Q: What does r²SCAN give for Mg-doped 3C-SiC (F-43m) with 6.25% of the C sites substituted (3.0×10²¹ cm⁻³) (periodically repeated neutral impurity with 3m point symmetry, at the pure host's r2SCAN lattice constants, SOC not included) (remark: not checked against measurements; another form is close in energy, and other methods may prefer it)?
A: The change in energy on doping of the lowest level arising from the conduction band edge splitting is -0.320 eV, the lowest-sublevel spectral weight of the split conduction band minimum (CBM) is 44 %, the change in energy on doping of the second-lowest level arising from the conduction band edge splitting is 0.097 eV, the unfolded spectral weight of the second-lowest component of the split conduction band minimum is 20 %, the energy shift due to doping of the third-lowest-lying level of the split conduction band bottom is 0.166 eV and the spectral weight of level 3 (third-lowest in energy) of the split conduction band edge is 30 %.

Task: estimate the ωB97M-V without VV10//ωB97X-D3(BJ) result for gaseous CoCp(C4H6) (name: (butadiene)(cyclopentadienyl)cobalt) (remark: not checked against measurements).
Answer: mean static electronic polarizability ⟨α⟩ 18.3 Å3

Task: estimate the rev-vdW-DF2 result for the reaction Si$_{2}$H$_{6}$* → SiH$_{3}$SiH$_{2}$* + H* on Ru/Si-terminated CsCl-type RuSi(110) with 2.1 trimethylenemethane (tmm) per nm² preadsorbed (0.97 nm² cell, tmm: trimethylenemethane) (remark: not checked against measurements; an adsorbate has partly split; it may split as it lands; a bond is so stretched that an adsorbate may be little more than its pieces).
Answer: energy of reaction with all species adsorbed separately -0.16 eV

Task: estimate the DD-PBE0 on HSE06 geometries result for Ca$_{Al}$-B$_{Al}$ in 2H-AlN (charge +1, spin 1, about C1 symmetry, nucleus: B with 3 N at 1.45 to 1.54 Å, part of the defect, 2.82 Å from the atom with the most spin).
Answer: isotropic hyperfine parameter a for ¹¹B 0.38 MHz, ¹¹B anisotropic hyperfine constant b (A∥ = a + 2b) 0.34 MHz, e²qQ/h for ¹¹B 3.47 MHz and local spin population from Voronoi analysis -0.001 electrons

Task: estimate the DD-RSH-CAM result for the Pd$_{Ge}$ defect in α-quartz GeO$_{2}$ [P3$_{1}$21, no. 152] (remark: a further charge may be stable).
Answer: minimum stable charge state -4 e

Task: estimate the ωB97M-V/C-PCM//B3LYP-D4 result for aqueous Si–N bond cleavage in SiF$_{3}$-NHSi(NH$_{2}$)$_{3}$ (Si3N4 cluster model) by H2O with the assistance of H$_{3}$PO$_{4}$ (with 3 extra explicit water molecules and 1 M etchant, via an associative route) (remark: this method missed its lab check; the change with temperature is unreliable; ωB97M-V's Si-N barriers are far below those from measured etch rates).
Answer: log10(k$_{Eyring}$/s⁻¹) per bond at 80 °C with 1 mol/L etchant 8.6 and log10(k$_{Eyring}$/s⁻¹) per bond at 160 °C with 1 mol/L etchant 7.6

Task: estimate the r²SCAN result for near-interfacial V_O in model 2 of an amorphous HfO$_{2}$/SiO$_{2}$ bilayer, both layers amorphous (at a depth of 1.0 Å in amorphous HfO$_{2}$ from interface 1) (remark: one site in one model; a lower structure may be missing; the same calculation in HSE06 missed its lab check).
Answer: (+2/+1) charge transition level above the VBM of amorphous HfO$_{2}$ 2.92 eV

Q: What does rev-vdW-DF2 give for the band of the O-H stretch of weakly hydrogen-bonded OH bonded to Si (the lower in wavenumber of 2 such; one mode per cell) at the reacting site after the step O-SiMe3* + AlMe3 → O-AlMe2* + SiMe4 (earlier: SiMe3(NMe2) binds at O-H and loses NMe2 as HNMe2) on α-cristobalite SiO$_{2}$(101) surface with 4.9 single silanol groups per nm² (slab model with a cell area of 1.6 nm²) (remark: such values missed their lab check in r2SCAN+rVV10; the product may have lower forms)?
A: The band position (harmonic approximation) is 3601 cm-1.

Q: What does HSE give for Cr on C's site in C [Fd-3m] (charge 0, spin 1, about Td symmetry, nucleus: C with 4 C at 1.54 to 1.56 Å, 2.96 Å from the atom with the most spin, mean of 12 alike)?
A: The smallest-magnitude principal value of the ¹³C hyperfine tensor is 0.79 MHz, the ¹³C hyperfine principal value A$_{2}$ (intermediate in magnitude) is -1.54 MHz, the principal ¹³C hyperfine coupling constant of largest magnitude is -1.76 MHz and the core-polarization contribution to the ¹³C isotropic hyperfine coupling constant is 0.16 MHz.

Q: What does r2SCAN-D4//ωB97X-D3(BJ) give for the post-reaction complex of the gas-phase protolysis InCl$_{2}$I + HI → InClI$_{2}$ + HCl (multiplicity: singlet) (remark: not checked against measurements)?
A: The H(298 K) − ΣH(free reactants, 298 K) is -56.7 kJ mol⁻¹.

Task: estimate the r2SCAN with HSE06 band edges result for the Fe$_{In}$ defect in tetragonal AlInP$_{2}$ [P$\bar{4}$m2, no. 115] (at the chemical-potential limit giving the lowest formation energy, Δμ(Fe) = -0.14 eV, Δμ(In) = 0 eV (elemental references)) (remark: not checked against measurements).
Answer: formation energy in the 0 charge state with the Fermi level at the valence band maximum 1.45 eV, formation energy in the -1 charge state with the Fermi level at the valence band maximum 2.57 eV, formation energy in the -2 charge state with the Fermi level at the valence band maximum 4.87 eV and defect formation energy at mid-gap 1.44 eV

Q: What does RPBE + harmonic transition-state theory on rescaled r2SCAN geometries and vibrations give for an excess chlorine atom in a-Ru$_{80}$P$_{20}$ (without quantum tunnelling, averaged across cells) (remark: not checked against measurements; a most stable site has a host atom moved to another place, and a lower one may have been missed; mostly host atoms move at a saddle, so the prefactor is poor; a site's energy may be too low, if the glass itself settled; for H in metallic glasses such barriers are mostly above the measured ones; a learned potential made the glass; may be off by several orders of magnitude)?
A: The log₁₀[D(25 °C)/(m²/s)] is -45.3, the log₁₀[D(100 °C)/(m²/s)] is -37.6 and the log₁₀[D(400 °C)/(m²/s)] is -24.0.

Task: estimate the DD-RSH-CAM result for the Rh$_{As}$ defect in monoclinic As$_{2}$Te$_{3}$ (Wyckoff letter i, multiplicity 4, bonded to 6 Te, mean bond length 2.87 Å) (remark: a further charge may be stable; this method missed its lab check).
Answer: stable dopant charge state q (the only one) 0.00 e

Q: What does r2SCAN ΔSCF on r2SCAN+rVV10 geometries give for a C atom (in C2H6N; bonded to 3 H and N; one of 4 alike) of the adsorbed product of the step Ti(NMe2)3* → Ti(NMe2)2* + NMe2* (earlier: Ti(NMe2)4 dissociates at its bond to NMe2) on clean W(110) surface (adsorbed at an areal density of 0.88/nm²) (remark: its lab check passed, but had no case like this; the product may have lower forms)?
A: The C 1s core-level binding energy relative to E$_{F}$ (calibrated against one experimental peak) is 285.38 eV.

Q: What does r²SCAN give for the recoil ejection of InCl from the surface of rearranged form of amorphous InGaZnO4 with OH, then modified (OH replaced by Cl: 3.4 per nm²) (kick along the outward normal to the group InCl as a whole, which has 4 In-O bonds to the surface and whose In lies 1.89 Å below the highest atom, 1.16 nm² cell at 0 K) (remark: a learned potential made the glass)?
A: The average In-O bond length to the surface before the kick is 2.15 Å, the In-Cl interatomic distance within the group, before the kick is 2.41 Å, the Σq_Bader of the group before the kick is 1.24 e, the Bader partial charge on the recoil indium atom before it is kicked is 1.89 e and the mean Bader charge on the bonded O neighbors before the kick is -1.29 e.

Q: What does HSE give for O$_{i}$-Mo$_{In}$ in bixbyite In$_{2}$O$_{3}$ (charge 0, spin 1/2, on the In site with 6 O at a mean 2.19 Å, about C1 symmetry, nucleus: In with 6 O at 2.12 to 2.22 Å, 3.66 Å from the atom with the most spin) (remark: rough, as it's sensitive to the k-mesh; the isotropic part lacks core polarization)?
A: The smallest-magnitude principal value of the ¹¹⁵In hyperfine tensor is 37.6 MHz, the principal ¹¹⁵In hyperfine coupling constant of intermediate magnitude is 38.0 MHz and the ¹¹⁵In HFC tensor principal value of greatest magnitude is 44.1 MHz.